{"formula": "Sr₂MgMn₂Sb₂O₂", "sg": "I4/mmm", "xc": "DFT (r2SCAN)", "mean atomic volume [Å³ per atom]": 19.9}
{"formula": "InSbS₃", "sg": "Pnma", "xc": "rev-vdW-DF2", "mean atomic volume [Å³ per atom]": 23.8}